Computed values

compound & symmetry & case & functional & remark & result \\
\hline
ZrB$_{2}$ & P6/mmm & Au diffusing interstitially & r²SCAN & not checked against measurements; may not be converged with the cell's size; a lower path may be missing & formation energy of the highest transition state for Au migration, referenced to bulk Au 13.75 eV \\
Pca2₁ ZrO$_{2}$:C (1.56% anion-site substitution, 1.56% of O sites vacant for charge compensation) & - & stress-free, Zr32CO62 cell, uniform polarization reversal with the polar and spacer layers swapping roles & r²SCAN & not checked against measurements & polarization reversal barrier 30.0 meV per formula unit; E$_{reversed}$ − E$_{initial}$ (dopants fixed in place) 14.8 meV per formula unit; half of the polarisation reversal 2P_s along the c-axis 46.1 μC/cm2 \\
HCO adsorbed on Rh(211) precovered with 1.7 (MeCp) per nm² & - & 1.78 nm² cell & optB88-vdW//rev-vdW-DF2 & the same calculation in rev-vdW-DF2 missed its lab check on clean surfaces; the layer rearranges into a lower form than its reference & formation energy (gas-phase references: CH$_{4}$, H$_{2}$O, H$_{2}$) 0.90 eV \\
a free-standing (001) film of 6 cation layers cut from tetragonal (P42/nmc) HfO2 & - & indexed on a 3.6 × 3.6 × 5.2 Å cell, with 1 NH3 taken up on each face per 25 Å² cell & HSE06 on r2SCAN+rVV10 geometries & not checked against measurements; the film left that phase as it relaxed, and what it became depends on the search & surface excess energy per unit area relative to the parent crystal and gaseous NH$_{3}$ at 0 K, averaged over both sides 0.330 J m⁻² \\
Ga-Zn-O in the amorphous phase (Ga:Zn at. ratio 2:1) & - & Zn atom (bonded to 4 O at 1.98 to 2.02 Å), defect-free, quenched sample 7 & r²SCAN & such values missed their lab check; a learned potential made the glass & ⁶⁷Zn quadrupolar coupling constant C_Q 11.5 MHz; electric-field-gradient (EFG) asymmetry η 0.48 \\
ionization equilibrium [TeO(H$_{3}$SiO$_{4}$)(OH)$_{4}$]⁻ ⇌ H⁺ + [TeO$_{2}$(H$_{3}$SiO$_{4}$)(OH)$_{3}$]²⁻ in water & - & ligand, in any protonation state: silicate & DLPNO-CCSD(T)/CBS//B3LYP-D4 plus ωB97M-V/SMD solvation with no outer waters and a literature proton hydration energy & the same calculation in ωB97M-V/SMD missed its lab check; the method's mean absolute error on like measurements is 4.4 log units & pKa (25 °C) 15.3 \\
a-InGaZnO (In:Ga:Zn = 1:4:1) & - & O atom (bonded to 2 In and 1 Ga at 1.87 to 2.16 Å), defect-free, quenched sample 6 & r²SCAN & such values missed their lab check; a learned potential made the glass & electric quadrupole coupling constant C_Q of the O-17 nucleus 5.51 MHz; electric-field-gradient (EFG) asymmetry η 0.12 \\
Al & Fm-3m & Rh solute substituting for Al at the 60° dislocation with Burgers vector 1/2⟨110⟩, Burgers vector 1/2⟨110⟩, line along ⟨110⟩, glide plane (111), one defect per 8.5 Å of line & GGA-PBEsol & the same calculation in r2SCAN missed its lab check & E$_{b}$ to the dislocation, positive if attractive 0.27 eV \\
NbP & I4$_{1}$md & unsupported 1.09-nm-thick nanosheet with (112) faces, made, 10 atomic layers, unlike faces with the top one Nb-terminated, with 3.4 N atoms/nm² adsorbed in an ordered layer on the top face, 300 K, current along [1-10] & RPBE on rescaled r2SCAN geometries & not checked against measurements; functionals differ widely on its moments & ballistic conductance divided by width (G$_{b}$/W) 2.12 G₀/nm; area-normalized ballistic conductance 0.150 ×10¹⁵ S/m²; specific ballistic conductance (G/A) divided by its bulk value 2.18; CRTA conductivity divided by the bulk value at identical τ 0.676; percentage of ballistic conductance carried by majority-spin electrons 49 %; ballistic conductance relative to the clean film along the same crystal direction 0.600 \\
reaction Ni(CH2CHCH2)(Cp)* → Ni(CH2CHCH2)* + (Cp)* on Ni/Si-terminated NiSi(111) precovered with 3.5 CH3 per nm² & - & 1.16 nm² cell & RPBE//rev-vdW-DF2 & the barrier may be far too high, as the path may not begin at the reactant's lowest pose; the layer rearranges into a higher form than its reference, and a lower one may exist; the clean surface was searched harder than the layer; the clean surface's value is doubtful; it binds differently on the clean surface & transition-state energy relative to that on the clean surface, both referenced to the gas phase 1.81 eV \\
interfacial Mg in the Mo(110)/N-TiN(111) coincidence interface (N-terminated TiN) & - & one solute atom per 0.98 nm², matched at 14:13 surface cells, rotated by 0.8°, TiN strained by 0.2% and -2.7% & r²SCAN & not checked against measurements; an idealized interface, with no sites tried inside the TiN; the fracture surfaces are metastable & E$_{seg}$^FS, solute from a bulk substitutional site in Mo to the Mo fracture surface (negative = binding) -1.87 eV \\
In-Ga-O in the amorphous phase (In:Ga at. ratio 1:2) & - & O atom (bonded to 1 In and 2 Ga at 1.84 to 2.17 Å), defect-free, quenched sample 4 & r²SCAN & such values missed their lab check; a learned potential made the glass & electric quadrupole coupling constant C_Q of the O-17 nucleus 6.01 MHz; electric-field-gradient (EFG) asymmetry η 0.32 \\
a free-standing (101) film of 8 cation layers cut from polar orthorhombic (Pca21) ZrO2 & - & polar axis c, 1×2 cell, with 1 × (O²⁻ added on the positive face and O²⁻ taken off on the negative face) per 74 Å² cell & r2SCAN+rVV10 & not checked against measurements; the bare film is only metastable & total-energy difference from the pristine slab per charge pair introduced at the surfaces (negative = stabilizing) -1.742 eV; ionisation potential shift relative to the clean slab (measured from the bulk valence band maximum, averaged over the two faces) -0.23 eV \\
zinc-blende AlAs & - & missing As atom paired with C at the As position, charge 0, Cs symmetry, local vibrational mode: the 3rd highest of 11 found about its light atoms, mainly a stretch of Al-C & PBEsol at r2SCAN's lattice & the defect has a further local mode, which wasn't calculated & harmonic mode frequency ω (64-site supercell, Brillouin zone sampled at one point) 572 cm^-1 \\
Ga-Zn-O in the amorphous phase (Ga:Zn at. ratio 1:2) & - & O atom (neighbours Ga at 1.81 Å (which has 4 O), Zn at 1.88 Å (4 O), Zn at 2.06 Å (5 O)), defect-free, quenched sample 6, rearranged to a lower form, 1 eV broadening, energy scale calibrated to ZnO's measured peak & r2SCAN with a full core hole & such values missed their lab check; a learned potential made the glass & O K-edge XANES onset energy at σ = 0.25 Mb 531.98 eV; spectral centroid E$_{c}$ of the oxygen K-edge absorption in the range 528 to 548 eV 538.75 eV; energy of the 1st of 4 peaks in the oxygen K-edge X-ray absorption spectrum 534.4 eV; energy of the 2nd of 4 peaks in the O K-edge XANES 537.0 eV; E$_{peak}$ (O K-edge absorption, peak 3 of 4) 540.9 eV; energy of the 4th of 4 peaks in the oxygen K-edge X-ray absorption spectrum 543.9 eV \\
F/Si(100)-(2×1) (1 ML, one F per dimer atom) & - & C atom (bonded to H, 2 C and O) of intact adsorbed AlMe2(OiPr), coverage 0.85 per nm² & r2SCAN ΔSCF on r2SCAN+rVV10 geometries & not checked against measurements; at best metastable, as a reacted form is lower & initial-state part of the C 1s shift (relative to C bonded to H, O and 2 C in gaseous AlMe2(OiPr)) 2.65 eV \\